Computed values

MACE-MPA-0+D3(BJ) (machine-learned potential) predicts that Ti3VO8 [No. 8] has an atomic volume of 12.0 Å3/atom.

AM05 predicts that LuYO3 [No. 156] (uniaxial [11-20] strain of +0.5%) has an atomic volume of 12.8 Å3/atom.

PET-OMAD-S (machine-learned potential) gives Al8O8TeSe3 [No. 12] (at a pressure of 2.5 GPa) an atomic volume of 15.1 Å3/atom.

PET-OMAD-S (machine-learned potential) gives MgAgCu [No. 74] (uniaxial [010] strain of -2%) an atomic volume of 16.2 Å3/atom.